Calculated properties

TiReS4 (P-3m1), at 3 GPa | rev-vdW-DF2 | lattice constant a: 3.242 Å | lattice constant c: 22.80 Å | density: 5.797 g/cm³ | mean distance to the nearest neighbour: 2.400 Å | shortest distance from Ti to its first shell of neighbours: 2.392 Å | longest distance from Ti to its first shell of neighbours: 2.423 Å
Y<sub>8</sub>C<sub>2</sub>BiPb<sub>3</sub> (Amm2, #38), biaxially strained by -0.8% in the (001) plane | r²SCAN | lattice constant a: 6.768 Å | lattice constant b: 6.768 Å | lattice constant c: 16.05 Å | density: 7.074 g/cm³ | mean distance to the nearest neighbour: 2.661 Å | shortest distance from Bi to its first shell of neighbours: 3.212 Å
Mo<sub>5</sub>Ru<sub>3</sub>Ni<sub>2</sub> (Cm, #8), at 2.5 GPa | r²SCAN | lattice constant a: 9.967 Å | lattice constant b: 2.695 Å | lattice constant c: 10.34 Å | density: 10.78 g/cm³ | mean distance to the nearest neighbour: 2.581 Å | shortest distance from Ni to its first shell of neighbours: 2.516 Å
Y<sub>2</sub>NiZn (P2<sub>1</sub>/m, #11), [001] axis strained uniaxially by +0.8% | r²SCAN | lattice constant a: 5.810 Å | lattice constant b: 4.383 Å | lattice constant c: 7.364 Å | density: 5.797 g/cm³ | mean distance to the nearest neighbour: 2.754 Å | shortest distance from Y to its first shell of neighbours: 2.770 Å